Q: What does r²SCAN give for interstitial Na atom at an edge-type threading dislocation (a-type) in hexagonal zinc oxide (ZnO) (P6₃mc) (Burgers vector 1/3⟨11-20⟩, line along [0001], glide plane (1-100), core structure: 8 ring, one defect per 10.4 Å of line)?
A: The distance from Na to its nearest atom (in the bulk, charge +1) is 2.15 Å and the Löwdin charge of Na (in the bulk, charge +1) is 0.68 e.